When C22H32S4 in P-1, No. 2 is calculated with HSE06 hybrid DFT, the computed minimum direct band gap is 2.70 eV and the computed E_gap with SO coupling is 2.56 eV.